First-principles data

Mg→Rh substitution (Mg in place of Rh) at the Σ3 (112)[1-10] symmetric tilt GB in CsCl-structure RhAl, 1 solute atom per 0.87 nm² / r2SCAN (remark: not checked against measurements) / segregation energy at the most stable site, relative to a substitutional site in bulk RhAl (negative = favorable segregation): -1.13 eV